First-principles data

With r2SCAN+rVV10, we obtain for tetragonal Au8Mn (I4/mmm) an enthalpy of formation of -0.10 eV atom⁻¹.
Calculations on orthorhombic CdBaF4 (Cmc21) with r2SCAN+rVV10 yield an enthalpy of formation of -3.34 eV atom⁻¹.